DFT results

Compound & Symmetry & Case & Method & Remark & Result \\
\hline
low quartz (SiO₂) & - & S_O-Kᵢ & PBE0 & the host may rearrange around S_O–K_i(-1); the host may rearrange around K_i(-1) & pair binding energy for (S_O-Kᵢ)′ from S_O× + Kᵢ′ (isolated defects minus complex) 0.67 eV \\
zinc-blende ZnTe & - & Al_Zn-Cl_Te & r2SCAN & the host may rearrange around Al_Zn–Cl_Te(0); Al_Zn–Cl_Te can rearrange into a lower defect; the host may rearrange around Cl_Te(-1) & pair binding energy for (Al_Zn-Cl_Te)× from Al_Zn• + Cl_Te′ (isolated defects minus complex) 0.61 eV \\
bixbyite In2O3 & Ia-3 & interstitial F next to interstitial F & HSE06 & F_i–F_i(0) can rearrange into a lower defect; F_i–F_i can rearrange into a lower defect; F_i can rearrange into a lower defect & pair binding energy for (Fᵢ-Fᵢ)× from Fᵢ× + Fᵢ× (isolated defects minus complex) 0.12 eV \\
monoclinic HfO₂ & - & Si_Hf-V_O & PBE0 & some electrons of Si_Hf–v_O(-4) may be the host's own; some electrons of Si_Hf(-2) may be the host's own & pair binding energy for (Si_Hf-V_O)′′′′ from Si_Hf′′ + V_O′′ (isolated defects minus complex) 1.33 eV \\
alpha-Al₂O₃ & - & C_Al-Y_Al & r2SCAN & C_Al–Y_Al(-3) can rearrange into a lower defect; C_Al–Y_Al(-3) is lower with its parts further apart; C_Al–Y_Al(-3) has rearranged away from the named sites; the host may rearrange around C_Al(-3) & pair binding energy for (C_Al-Y_Al)′′′ from C_Al′′′ + Y_Al× (isolated defects minus complex) 0.48 eV \\
wurtzite ZnO & No. 186 & Cu_Zn-F_O & HSE06 & - & pair binding energy for E_F at the VBM (isolated defects minus complex) 0.14 eV; pair binding energy for E_F at midgap (isolated defects minus complex) 0.34 eV; pair binding energy for E_F at the CBM (isolated defects minus complex) 0.76 eV; pair binding energy for neutral pair from neutral constituents (isolated defects minus complex) 0.76 eV \\
C & Fd-3m & N on C's site next to interstitial C & HSE06 & - & pair binding energy for E_F at the VBM (isolated defects minus complex) 1.81 eV; pair binding energy for E_F at midgap (isolated defects minus complex) 4.84 eV; pair binding energy for E_F at the CBM (isolated defects minus complex) 5.08 eV; pair binding energy for neutral pair from neutral constituents (isolated defects minus complex) 5.62 eV \\
2H-WSe₂ & - & Ta_W-V_Se & HSE06 & - & pair binding energy for E_F at the VBM (isolated defects minus complex) 0.09 eV; pair binding energy for E_F at midgap (isolated defects minus complex) 0.09 eV; pair binding energy for E_F at the CBM (isolated defects minus complex) -0.21 eV; pair binding energy for neutral pair from neutral constituents (isolated defects minus complex) 0.09 eV \\